{"compound": "ferroelectric orthorhombic hafnium oxide", "system": "nitrogen replacing oxygen, O site with Hf coordination number 3 and average bond distance 2.10 Å, supercell moment 0 μB for charge +3, 1 μB for charge +2", "method": "DFT-HSE06", "remark": "it has rearranged away from the named sites; a lower electronic state was found; such energies were too low in their lab check", "vertical optical emission energy, conduction band to defect, charge +3 before capture [eV]": 0.63, "vertical valence-band-to-defect transition energy, initial charge +3 [eV]": 5.46}